Simulation summary

r2SCAN meta-GGA predicts that Sn segregated to the (21-31) twin boundary of hcp Ru (A = 0.93 nm² per solute) (remark: this method missed its lab check) has a segregation energy from a substitutional site in bulk Ru (negative if bound) (most stable site) of -1.15 eV.